Calculated properties

gaseous Sn(SiH3)4⁻, doublet, anion of: tetrakis(silyl)tin by ωB97X-D3(BJ) → shortest Sn-Si distance (center to ligand) 2.560 Å, longest Sn-Si distance (center to ligand) 2.695 Å, smallest Si-Sn-Si angle 94 degrees, largest Si-Sn-Si angle 164 degrees